Cu28 O4 Si1 in #215
functional: r²SCAN
bulk modulus: 144 GPa

Ga1 Mo1 Si5 W2 in #5
functional: r²SCAN
theoretical band gap: 0.0 eV

In1 Mg1 Ni1 Rh1 in #216
functional: r²SCAN
net magnetic moment: 0.0 μB/atom

F7 Lu1 Zr1 in #4
functional: r²SCAN
net magnetic moment: 0.0 μB/atom

Ca9 O9 W2 in #129
functional: r²SCAN
density: 5.17 g/cm³
cohesive energy: 5.82 eV/atom
states at Fermi level: 0.059 per eV per atom

Er2RhSi2B in Fddd
functional: r2SCAN+rVV10
volume: 17 Å³/atom

(01$\bar{1}$1)-oriented K1 La2 Sb1 Te2 surface in #164
functional: r2SCAN+rVV10
surface energy: 0.6 J/m2

Ag1 Pt7 Y6 in #148
functional: MS2
theoretical band gap: 0.0 eV

MgBeGaF7 in P213
functional: HSE06
theoretical band gap: 8.9 eV

Ag1 Cu4 O5 in #87
functional: r2SCAN+rVV10
shear modulus: 36 GPa
Young's modulus: 99 GPa

Ge1 Na1 S3 Y3 in #214
functional: r²SCAN
bulk modulus: 66 GPa

F16 La16 Ni7 O24 V1 in #2, gap: own, wavelength: 589, thickness: 500
functional: r2SCAN+U with independent particles and r2SCAN+U's gap, at long wavelengths
long-wave refractive index by independent particles: 2.02
long-wave birefringence by independent particles: 0.047